First-principles data

Q: What does DFT-HSE06 give for orthorhombic Mg$_{5}$Au$_{6}$Ge (Cmmm)?
A: The calculated band gap is 0.00 eV.